First-principles data

Sn on the Ru site at the Σ3 (111)[1-10] symmetric tilt grain boundary of CsCl-type RuAl, areal solute density 1.62 atoms/nm² | r2SCAN (remark: not checked against measurements; the solute's site lies off the boundary plane) | energy of segregation from the same kind of site in bulk RuAl to the most stable site (negative if bound) -0.03 eV